Computed values

Compound	Symmetry	Method	Electrical resistivity at 300 K [μΩ-cm]
RuSi	Pnma	DFT (PBEsol)	36.2